Computed values

Within OFR2, Ni3S in Cmcm is found to have a density of states within about 0.2 eV of the Fermi energy of 0.913 states/eV per atom.
Within HSE, La2PdGa in P4/mmm is found to have a density of states within about 0.2 eV of the Fermi energy of 0.496 states/eV per atom and an average band velocity magnitude at EF of 4.591 10⁵ m/s.
Within SG4, CuNiTa in P-6m2, #187 is found to have a density of states within about 0.2 eV of the Fermi energy of 0.675 states/eV per atom, an average band velocity magnitude at EF of 4.444 10⁵ m/s, an isotropically averaged Drude plasma energy of 5.669 eV, an in-plane Drude plasma frequency of 5.207 eV, a Drude plasma energy ħω_p along the c axis of 6.493 eV and a (ρλ)_avg over directions of 7.813 10⁻¹⁶ Ω m².
Within r²SCAN, CuRhTi in C2/c, #15 is found to have a density of states within about 0.2 eV of the Fermi energy of 0.446 states/eV per atom.
InScZr4 in Cmmm, #65 was studied in r²SCAN, where its density of states within about 0.2 eV of the Fermi energy equals 1.062 states/eV per atom, its Hill shear modulus equals 36.25 GPa, its E_VRH equals 94.76 GPa, its ν_VRH equals 0.307, its polycrystalline P-wave velocity equals 4.544 km s⁻¹ and its transverse elastic wave velocity in the polycrystal equals 2.397 km s⁻¹.
Within TM, Ir (iridium) in R-3m, #166 is found to have a density of states within about 0.2 eV of the Fermi energy of 1.055 states/eV per atom, an average band velocity magnitude at EF of 5.369 10⁵ m/s and a ΔE vs. FCC of 58.56 meV atom⁻¹.
Within HSE, C5CrMoSi3 in R3m, #160 is found to have a density of states within about 0.2 eV of the Fermi energy of 0.093 states/eV per atom, a spin polarization around the Fermi energy of 12.36 % and a highest spin moment of any atom of 2.143 μB.
Within r²SCAN, ordered PbGe0.5Sn0.5 in P3m1, #156 is found to have a density of states within about 0.2 eV of the Fermi energy of 0.171 states/eV per atom.
Within GGA-PBEsol, MnOsAl in P4/nmm (+2% uniaxial strain along [100], other dimensions held) is found to have a density of states within about 0.2 eV of the Fermi energy of 0.899 states/eV per atom, an energy relative to the unstrained structure of 6.049 meV atom⁻¹ and a stress along the uniaxial loading direction (positive for tension) of 7.709 GPa.
Within vdW-DF3-opt2, VTa3 in P4/mmm is found to have a density of states within about 0.2 eV of the Fermi energy of 1.570 states/eV per atom and an average band velocity magnitude at EF of 4.316 10⁵ m/s.
Within vdW-DF, Ga2Pt2SrY in P-3m1, #164 is found to have a density of states within about 0.2 eV of the Fermi energy of 0.557 states/eV per atom.
Within r²SCAN, Rh3NiGa2 in P-3m1 (+2.25% shear strain between [0001] and [11-20]) is found to have a density of states within about 0.2 eV of the Fermi energy of 0.500 states/eV per atom, a spin polarization around the Fermi energy of -61.10 %, a highest spin moment of any atom of 1.040 μB, an energy relative to the unstrained structure of 1.814 meV atom⁻¹ and a stress in shear of 1.908 GPa.
Within LAK, CuLaYZn in P4mm, #99 (cell parameters taken from LaYAuZn) is found to have a density of states within about 0.2 eV of the Fermi energy of 0.952 states/eV per atom and an average band velocity magnitude at EF of 2.998 10⁵ m/s.
Within vdW-DF2, MgCuAl in Imma (at 20 GPa) is found to have a density of states within about 0.2 eV of the Fermi energy of 0.205 states/eV per atom.
Within GGA-PBEsol, Cu4NbPt in F-43m, #216 is found to have a density of states within about 0.2 eV of the Fermi energy of 0.603 states/eV per atom.
AlNiRuTi in F-43m, #216 was studied in LDA (remark: doubtful: the average over energy may be far from the value at the Fermi level itself, and can even change the other way), where its density of states within about 0.2 eV of the Fermi energy equals 0.721 states/eV per atom.
GaLiMoOs in F-43m, #216 was studied in GGA-PBEsol, where its density of states within about 0.2 eV of the Fermi energy equals 0.135 states/eV per atom, its Hill shear modulus equals 85.56 GPa, its E_VRH equals 225.4 GPa, its elastic tensor component C11 equals 268.0 GPa, its elastic tensor component C12 equals 174.4 GPa and its elastic tensor component C44 equals 128.0 GPa.
Within HSE, ordered Al0.75In0.25Se in Pm-3m, #221 (uniaxial [110] strain of -0.8%) (remark: doubtful) is found to have a density of states within about 0.2 eV of the Fermi energy of 0.349 states/eV per atom.
Co2InTi in Fm-3m, #225 (cell parameters taken from HfCo2In) was studied in MS2 (remark: doubtful), where its density of states within about 0.2 eV of the Fermi energy equals 0.869 states/eV per atom, its average band velocity magnitude at EF equals 2.708 10⁵ m/s, its spin polarization around the Fermi energy equals -32.15 % and its highest spin moment of any atom equals 1.176 μB.
V4InC2Sb in P-6m2 was studied in mBEEF, where its density of states within about 0.2 eV of the Fermi energy equals 0.685 states/eV per atom.
Within MVS, GeSbTe3 in P21/m (remark: doubtful) is found to have a density of states within about 0.2 eV of the Fermi energy of 0.476 states/eV per atom.
Within r²SCAN, ordered Ag2ZnIn0.5Ga0.5 in Cmmm, #65 is found to have a density of states within about 0.2 eV of the Fermi energy of 0.276 states/eV per atom.
Within r²SCAN, AgAlScZn in F-43m, #216 (cell parameters taken from ScCuZnAl) is found to have a density of states within about 0.2 eV of the Fermi energy of 0.264 states/eV per atom, an average band velocity magnitude at EF of 8.730 10⁵ m/s, an isotropically averaged Drude plasma energy of 5.906 eV and a (ρλ)_avg over directions of 12.22 10⁻¹⁶ Ω m².
TiCoSi in P4/nmm (at 10 GPa) was studied in GGA-PBEsol, where its density of states within about 0.2 eV of the Fermi energy equals 0.806 states/eV per atom.
Hf3NiRu2 in P4/mmm, #123 was studied in SCAN+rVV10, where its density of states within about 0.2 eV of the Fermi energy equals 0.654 states/eV per atom.
Within LDA (VWN), MgZr4Zn in P4/mmm is found to have a density of states within about 0.2 eV of the Fermi energy of 1.032 states/eV per atom.
Within vdW-DF, AgAl in Pnma, #62 is found to have a density of states within about 0.2 eV of the Fermi energy of 0.274 states/eV per atom.
Ir5Ni in P4/mmm, #123 was studied in BEEF-vdW, where its density of states within about 0.2 eV of the Fermi energy equals 1.146 states/eV per atom.
Within PBEsol+SOC, Fe5Ga2Ni in I4/mmm, #139 is found to have a density of states within about 0.2 eV of the Fermi energy of 0.695 states/eV per atom, a highest spin moment of any atom of 2.409 μB and a maximum on-site orbital magnetic moment (absolute value) of 0.067 μB.
Within HSE, C2GePb5 in R3m, #160 is found to have a density of states within about 0.2 eV of the Fermi energy of 0.245 states/eV per atom.
Al2Mn3Nb in P4/mmm, #123 was studied in r²SCAN, where its density of states within about 0.2 eV of the Fermi energy equals 0.538 states/eV per atom, its spin polarization around the Fermi energy equals -18.86 % and its highest spin moment of any atom equals 3.598 μB.
AgAuInZn in F-43m, #216 was studied in HSE12, where its density of states within about 0.2 eV of the Fermi energy equals 0.160 states/eV per atom, its average band velocity magnitude at EF equals 18.25 10⁵ m/s, its Hill shear modulus equals 14.16 GPa, its E_VRH equals 40.48 GPa, its elastic tensor component C11 equals 99.31 GPa and its elastic tensor component C12 equals 94.53 GPa.